Computed values

- RuRhCoAl (space group P3m1), (11-20) surface, 5.4 Å film: DFT-HSE06 (remark: doubtful: it includes the strain energy of another functional's geometry) surface energy 2.1 J/m2